DFT results

a Si dangling bond (backed by three O) near the interface of SiO2 on Si0.75Ge0.25(110) strained to Si (4.3 Å into the amorphous SiO2 from interface 2, total charge 0, reaction: Si-H + HF → Si-F + H2) was studied in HSE06 hybrid DFT (remark: one path at one site in one model; the products have a lower arrangement; not checked against measurements), where its ΔE of the final state (reference: passivated site alone at q = 0 and free HF) equals -0.92 eV.